{"compound": "zinc blende gallium arsenide", "system": "V_Ga–B_Ga center, charge -2, spin 1/2, about Cs symmetry, nucleus: As with 3 Ga at 2.42 to 2.45 Å, 3.78 Å from the atom with the most spin, mean of 2 alike", "method": "PBEsol on HSE06 geometries", "remark": "the isotropic part lacks core polarization; in a test radical the isotropic part was over 25% off the all-electron value", "isotropic hyperfine coupling to arsenic-75 [MHz]": 113, "axial hyperfine interaction parameter b for ⁷⁵As (where A∥ = a + 2b) [MHz]": 14.9}